{"compound": "Ti3NbSi4", "space_group": "#47", "method": "PBE", "ΔEf [eV per atom]": -0.48}